Calculated properties

When chlorine trapped by the titanium vacancy in tetragonal TiAl3 (#139) (Cl coordination: 3 Ti + 9 Al, one Al atom shifted from Al site to Ti site) is calculated with r2SCAN (remark: rough, from a coarse k-mesh), the relaxation volume is 3.9 Å³.

When the reaction O-H* + Mo(MeCp)(CO)2(NO) → O-Mo(CO)2(NO)* + MeCpH (Mo(MeCp)(CO)2(NO) = dicarbonyl(methylcyclopentadienyl)(nitrosyl)molybdenum) at a full inhibitor layer of (dimethylamino)trimethylsilane (bound by SiMe3(NMe2) + H* → SiC3H9* + C2H7N; 2.7 per nm²) on amorphous Al2O3 with 7.2×10¹⁴ OH/cm² (surface cell area 1.11 nm², p = 10 Pa) is calculated with transition-state theory on rev-vdW-DF2//r2SCAN+rVV10 (remark: not checked against measurements; from a constrained structure, not a true saddle; one patch of a glass that a learned potential made; the slab has a lower form; with estimated vibrations), the lg(r_net / s⁻¹) per site, competing pathways excluded, T = 150 °C is -25.4, the lg(r_net / s⁻¹) per site, competing pathways excluded, T = 250 °C is -20.9 and the lg(r_net / s⁻¹) per site, competing pathways excluded, T = 350 °C is -17.8.

When a 4-atom Mo nanocluster on the CH3-capped Si(111) surface, one CH3 per top Si atom (unreacted with the surface) is calculated with HSE06+D3(BJ)//r2SCAN+rVV10 (remark: the same calculation in r2SCAN+rVV10 missed its lab check; may include a change of the surface itself; rests on an intact structure that is metastable against reacting with the surface), the energy of the heaped or upright form less the flat-lying form is -0.21 eV.

We ran ωB97M-V/SMD//B3LYP-D4 on the aqueous-phase reaction between SiF2(OH)(CH3) and HF forming CH4 and SiF3(OH) (1 molar in pure water, molecules treated as undissociated, explicit solvent omitted) (remark: checked against only a few measurements; the continuum hydrates HF too weakly) and found that its ΔG at 25 °C is -107.9 kJ mol⁻¹ and its electronic reaction energy is -106.5 kJ mol⁻¹.

We ran PBE0-D3(BJ)/SMD//B3LYP-D4 with no outer waters on the exchange reaction HF + [VOF3(OH)(H2O)]⁻ ⇌ H2O + [VOF4(H2O)]⁻ in aq. solution (remark: not checked against measurements, and ωB97M-V/SMD's mean absolute error on binding constants is 8.1 log units) and found that its logarithmic equilibrium constant log K at 25 °C is 6.7.

When a H_i-H_i pair in hexagonal La2O3 (#164) (charge +2, at a 4-fold site of O, C1 but nearly Cs symmetry, local vibrational mode: the highest of 6, shared by the defect's H and H) is calculated with RPBE at r2SCAN's lattice, the harmonic vibrational frequency is 3095 cm^-1.

We ran rev-vdW-DF2 on CHCHCHCHCH adsorbed on Rh(111) already carrying 9.9 O adatoms per square nanometre (slab cell with a surface area of 1.01 nm²) (remark: this method missed its lab check on clean surfaces; the layer rearranges into a higher form than its reference, and a lower one may exist; the search may have missed a lower arrangement of the layer) and found that its formation energy w.r.t. CH4(g) + H2(g) is 6.41 eV and its shift in adsorption energy vs. the clean surface (positive if weaker) is 2.44 eV.

When an O atom (bonded to 1 Ga and 2 Zn; 3.27 Å from the defect) at an O vacancy (charge 0; the missing O was bonded to 1 Ga and 2 Zn; nearest metals Ga at 1.5 Å, Zn at 1.6 Å, Zn at 2.6 Å, Ga at 2.9 Å and Zn at 3.7 Å) in amorphous In-Ga-Zn-O (In:Ga:Zn = 1:3:6) is calculated with LAK on r2SCAN geometries (remark: such values missed their lab check; a learned potential made the glass; includes a lasting rearrangement of the glass), the C_Q (e²qQ/h) of ¹⁷O is 3.53 MHz.